Computed values

Ho₂O₂Se (P3̄m1) was studied in HSE06, where its ΔH_f equals -3.31 eV/atom. O₈Sb₂Zn₃ (P2₁/c) was studied in r²SCAN+rVV10, where its ΔH_f equals -1.50 eV/atom. Within r²SCAN+rVV10, PbTe3 (P4/mmm) is found to have a ΔH_f of -0.18 eV/atom. Within r²SCAN+rVV10, the indium sulfide In₃S (R3̄m) is found to have a ΔH_f of -0.29 eV/atom. Sr4Cu2O7 (P21/c) was studied in r²SCAN+U, where its ΔH_f equals -2.22 eV/atom. Within r²SCAN+rVV10, YNiIn (P-62m) is found to have a ΔH_f of -0.55 eV/atom. Within r2SCAN, the Pr-Y-Zn compound PrY₃Zn₂ (P2₁/m) is found to have a ΔH_f of -0.24 eV/atom. Within HSE06, InI2 (Pnna) is found to have a ΔH_f of -0.62 eV/atom. Within r2SCAN, the lithium cadmium tin sulfide Li₂CdSn₃S₈ (R3̄m) (treated as non-magnetic) is found to have a ΔH_f of -0.78 eV/atom. Sc4InN3 (P63/mmc) was studied in r2SCAN, where its ΔH_f equals -1.78 eV/atom. AsO₂Tl (Pbcm) was studied in r²SCAN+rVV10, where its ΔH_f equals -1.15 eV/atom. Experiment gives SnS2 (P-3m1) a formation enthalpy of -153.6 kJ/mol (298 K). SnS₂ (tin disulfide) (P2₁/c) was studied in HSE06+D3, where its ΔH_f equals -0.37 eV/atom. Within r2SCAN, the barium gadolinium palladium phosphide BaGdPd₂P₂ (P6₃/mmc) is found to have a ΔH_f of -1.23 eV/atom. Within r²SCAN+rVV10, Au₂S₃ (gold(III) sulfide) (C2) is found to have a ΔH_f of 0.16 eV/atom. Within r2SCAN, CuAl2-type dichromium boride is found to have a ΔH_f of -0.22 eV/atom. Within r2SCAN, the Sr-Zn-Al compound Sr₂Zn₃Al (P6̄m2) is found to have a ΔH_f of -0.25 eV/atom.